1. WMoTe2Se2 (P3m1), at 600 K: r2SCAN+rVV10 κL 11 W/m-K, monoisotopic lattice thermal conductivity 11 W/m-K, lattice contribution to the thermal conductivity with 100 nm grains 6.4 W/m-K, lattice thermal diffusivity 6.1 mm²/s, CV 1.77 MJ/(m³ K), heat-capacity-weighted mean anharmonic linewidth relative to frequency (%) 0.71
2. tetragonal ordered Ba0.5Sr0.5TiN2 (P4mm, No. 99): r2SCAN one-dimensional rms displacement of Ba atoms at 0 K 0.036 angstrom, one-dimensional rms displacement of Sr atoms at 0 K 0.043 angstrom, one-dimensional rms displacement of Ti atoms at 0 K 0.037 angstrom, one-dimensional rms displacement of N atoms at 0 K 0.059 angstrom
3. tetragonal Ag3PSe4 (I-42m, No. 121): r2SCAN+rVV10 (remark: has imaginary modes) largest imaginary phonon frequency -26 cm⁻¹, maximum phonon frequency 403 cm⁻¹, frequency of the highest longitudinal optical (LO) mode at the Γ point 393 cm⁻¹
4. hexagonal WRu3 (P-6m2, No. 187), for T = 300 K: r2SCAN frequency at 50% cumulative lattice thermal conductivity 123 cm⁻¹, frequency at 90% cumulative lattice thermal conductivity 182 cm⁻¹
5. Eu5Ru2O12 (C2/m): HSE06 electronic dielectric constant 5.66, refraction index 2.38, birefringence 0.743, normal-incidence reflectivity from ε∞ 0.166, electronic dipole polarizability 38.1 Å³ per formula unit
6. orthorhombic LiB6C (Amm2, No. 38): r2SCAN + spin-orbit coupling intrinsic a-axis thermopower at 900 K -393 uV/K, Sb (undoped, 900 K) -492 uV/K, intrinsic Seebeck coefficient along the c axis at 900 K -91 uV/K
7. rhombohedral Cu3VTeS3 (R3m, No. 160): r2SCAN + spin-orbit coupling (remark: The undoped crystal's own electrons and holes change the coefficient by 10 μV/K or more up to 10¹⁸ per cm³ at 900 K, and the second set's often at heavier doping and lower temperature too. Those values hang on the gap, and on giving electrons and holes the same relaxation time. r2SCAN usually makes a gap too narrow. HSE06 gives these bands a gap of 1.56 eV) intrinsic carrier density at 600 K 4.3e+16 cm^-3, intrinsic carrier density at 900 K 1.7e+18 cm^-3
8. trigonal ordered HfSe1.5S0.5 (P-3m1, No. 164), for T = 300 K: r2SCAN+rVV10 100 × F_cubic/F_harmonic at classical thermal displacements 17, 4ph percentage of the scattering rate of heat-carrying modes 6, off-diagonal contribution to lattice thermal conductivity in percent 3
9. orthorhombic Ba3BPS7 (Pnma, No. 62): r2SCAN+rVV10 one-dimensional rms displacement of Ba atoms at 298 K 0.116 angstrom, one-dimensional rms displacement of B atoms at 298 K 0.108 angstrom, one-dimensional rms displacement of P atoms at 298 K 0.100 angstrom, one-dimensional rms displacement of S atoms at 298 K 0.124 angstrom
10. LiNdTiO4 (P4/nmm), at 600 K: r2SCAN κL 3.4 W/m-K, monoisotopic lattice thermal conductivity 3.4 W/m-K, lattice contribution to the thermal conductivity with 100 nm grains 2.9 W/m-K, lattice thermal diffusivity 1.0 mm²/s, CV 3.21 MJ/(m³ K), heat-capacity-weighted mean anharmonic linewidth relative to frequency (%) 7.9
11. La3GaO6 (Cmc21): r2SCAN electron Fröhlich coupling constant 2.38, polaron binding energy E_pol (electron) 149 meV, conduction-band polaron mass 1.1 m_e, effective LO phonon energy ħω_LO 61 meV
12. tetragonal MgFeRhO4 (P4_122, No. 91), for T = 600 K: r2SCAN+U a-axis lattice thermal conductivity 14 W/m-K, κ_lat (b axis) 14 W/m-K, c-axis lattice thermal conductivity 15 W/m-K
13. tetragonal Mg2CdZnSe4 (I-42m, No. 121): r2SCAN+rVV10 and r2SCAN centre of the most intense infrared absorption band 283 cm⁻¹, intensity of the strongest infrared line 715 km/mol, sum of infrared (IR) band intensities 1787 km/mol, highest polar LO phonon frequency 334 cm⁻¹
14. tetragonal LaYZn2As2O2 (P4mm, No. 99): r2SCAN + spin-orbit coupling (remark: The undoped crystal's own electrons and holes change the coefficient by 10 μV/K or more up to 10¹⁸ per cm³ at 900 K, and the second set's often at heavier doping and lower temperature too. Those values hang on the gap, and on giving electrons and holes the same relaxation time. r2SCAN usually makes a gap too narrow. HSE06 gives these bands a gap of 1.48 eV) intrinsic a-axis thermopower at 600 K -267 uV/K, intrinsic a-axis thermopower at 900 K -148 uV/K, intrinsic Seebeck coefficient along the c axis at 600 K -212 uV/K, intrinsic Seebeck coefficient along the c axis at 900 K -233 uV/K
15. frolovite (Ca[B(OH)4]2): r2SCAN+rVV10 and r2SCAN centre of the most intense infrared absorption band 3285 cm⁻¹, intensity of the strongest infrared line 2588 km/mol, sum of infrared (IR) band intensities 17580 km/mol, highest polar LO phonon frequency 3760 cm⁻¹
16. rhombohedral CdGaSbS (R3m, No. 160), holes in the valence band: r2SCAN + spin-orbit coupling (remark: The undoped crystal's own electrons and holes change the coefficient by 10 μV/K or more up to 10¹⁸ per cm³ at 600 K and up to 10¹⁹ at 900 K, and the second set's often at heavier doping and lower temperature too. Those values hang on the gap, and on giving electrons and holes the same relaxation time. r2SCAN usually makes a gap too narrow. HSE06 gives these bands a gap of 0.68 eV) Seebeck coefficient S at room temperature and doping concentration 1e+18 cm⁻³ 324 uV/K, Seebeck coefficient S at room temperature and doping concentration 1e+19 cm⁻³ 152 uV/K, Seebeck coefficient S at room temperature and doping concentration 1e+20 cm⁻³ 58 uV/K